DFT results

* (130)-oriented Cd1 Cs1 Cu1 S2 surface [No. 67]: DFT-r2SCAN surface energy 0.4 J/m²
* ZrBe2 [P6/mmm]: DFT-r2SCAN net magnetic moment 0.0 μB per atom
* Li3RhH4 [Cmcm]: DFT-r2SCAN formation energy -0.5 eV per atom
* Cs4ZnP2 [R-3m]: AMSET without the carriers' screening of phonons (r²SCAN's bands fitted to HSE06's, with spin-orbit coupling) mobility of holes at 600 K by AMSET 1 cm²/(V s), peak power factor with holes at 600 K by AMSET 1.5 μW/(cm K²), Seebeck coefficient with 10¹⁹ holes per cm³ at 600 K by AMSET 493 μV/K, peak figure of merit with holes at 600 K for an assumed lattice 0.09, mobility of holes at 600 K by AMSET along the second-best axis 1 cm²/(V s), rate at which polar phonons scatter holes in the pure crystal at 600 K 820.6 per ps
* Ba2 F2 Fe2 O1 S2 [No. 139]: DFT-r2SCAN density 5.17 g/cm³, energy above competing phases 39 meV/atom
* (0001)-oriented Sc1 Se2 Tl1 surface [No. 166]: r²SCAN+rVV10 surface energy 0.3 J/m²
* (40-3)-oriented Cl4 Mn1 Na1 surface [No. 15]: r²SCAN+rVV10 (remark: perhaps lowered by a distortion) surface energy 0.2 J/m²
* Mg4 P3 Rb1 [No. 166]: r²SCAN+rVV10 net magnetic moment 0.0 μB per atom
* inverse Heusler Fe2CoGa, double counting: fixed, bands: r2scan, kelvin: 600, wavelength: 5000: r²SCAN+DMFT at 600 K with a fixed double counting paramagnet's gap in DMFT's optics 0.0 eV, reflectance at 5000 nm by DMFT 78 %, absorption coefficient at 5000 nm by DMFT 20.0 per μm, weight of the conductivity under 0.5 eV by DMFT, as a share of the bands' 80 %, solar absorptance of a flat surface by DMFT 38.4 %, daylight transmittance of a metal's 10 nm film by DMFT 24 %
* Li5 O8 Si2 V1 [No. 4]: r²SCAN+U formation energy -2.7 eV per atom
* Ba2 Ni3 O7 Y1 [No. 47]: DFT-r2SCAN density 6.42 g/cm³, energy above competing phases 63 meV/atom, cohesive energy 5.42 eV/atom, states at Fermi level 0.13 per eV per atom
* Al2 Ge1 Se1 [No. 122]: r²SCAN+rVV10 with the gap of HSE06, with independent particles film's extinction coefficient k at 633 nm 0.00, film's refractive index n at 633 nm 3.35
* MgCdO2 [R-3m]: DFT-HSE06 birefringence at 193 nm on HSE06's bands 0.106, refractive index at 193 nm on HSE06's bands 2.10
* Ca6 In1 Zn2 [No. 71]: r²SCAN+rVV10 volume 31 Å³ per atom
* O7 Se1 Te2 [No. 31]: HSEsol net magnetic moment 0.0 μB per atom
* Hf3O [R-3c]: DFT-PBEsol density 13.66 g/cm³, energy above competing phases -10 meV/atom, states at Fermi level 0.28 per eV per atom
* HfZrO4 [P21]: r²SCAN, for one domain at 0 K size of the longitudinal piezoelectric coefficient d along c 0.0 pC/N
* orthorhombic magnesium germanium nitride [No. 33]: DFT-HSE06 lattice thermal conductivity along a at 300 K by the Boltzmann equation in HSE06 64.18 W/(m K), lattice thermal conductivity along b at 300 K by the Boltzmann equation in HSE06 67.29 W/(m K), lattice thermal conductivity along c at 300 K by the Boltzmann equation in HSE06 69.51 W/(m K), free path beyond which half of the heat is carried at 300 K by the Boltzmann equation in HSE06 292.8 nm, mean lattice thermal conductivity with one isotope of each element at 300 K by the Boltzmann equation in HSE06 73.89 W/(m K), share of the heat-carrying phonons' scattering that is by four-phonon collisions at 300 K by the Boltzmann equation in HSE06 1.8 %
* Ba3 Mo2 O9 [No. 167]: r²SCAN+rVV10 bulk modulus 85 GPa
* B3 O6 Sc1 [No. 5]: perturbation theory (r²SCAN) electronic permittivity, as AMSET was given it 2.8
* Ag2 Ge1 Mg1 O4 [No. 7]: DFT-HSE06 theoretical band gap 2.2 eV
* In7 Pt3 [No. 229]: DFT-r2SCAN shear modulus 49 GPa, Young's modulus 127 GPa
* Bi2(SeO3)3 [P21/c]: DFT-r2SCAN net magnetic moment 0.0 μB per atom
* As2 Sn2 Te5 [No. 8]: DFT-HSE06 theoretical least direct gap 0.36 eV
* La9Co2Pb3 [P-3m1], (01-11) surface, no spin: DFT-r2SCAN work function 2.4 eV
* TaMo [Cmmm], (111) surface: DFT-r2SCAN work function 4.7 eV
* Lu2MgS4 [Fd-3m]: time-dependent r²SCAN main peak of electron energy loss by TDDFT 18.5 eV
* Ag4O3 [I41/amd]: DFT-HSE06 net magnetic moment 0.0 μB per atom
* N1 Os2 Zr4 [No. 227]: DFT-r2SCAN volume 17 Å³ per atom
* In2 N1 Ti2 [No. 166]: r²SCAN, for the best-conducting or the mean polarisation (remark: above a zero of ε1 at 0.81 eV that is too damped to count) energy of the lowest plasmon for the best-conducting or the mean polarisation 13.78 eV
* Mg1 Mo2 O4 [No. 227], temperature: 300: r²SCAN+U share of the heat-carrying phonons' scattering that is by four-phonon collisions at 300 K by the Boltzmann equation in r2SCAN+U 3.1 %, free path beyond which half of the heat is carried at 300 K by the Boltzmann equation in r2SCAN+U 117.5 nm
* Ge2 Mn3 Ni7 [No. 139]: DFT-r2SCAN largest atomic moment 3.63 μB, magnetisation 1.22 T, size of the spin polarisation at Fermi level 29 %, lead of parallel spins over the best other order 17 meV per magnetic atom